First-principles data

MoLa$_{2}$O$_{6}$(114) slab in I4$_{1}$/acd, tetragonal by r2SCAN+rVV10 → surface energy γ 0.88 J m-2
Cu2HgGeTeS3 in Cm, (110) surface by r²SCAN → surface energy γ 0.34 J m-2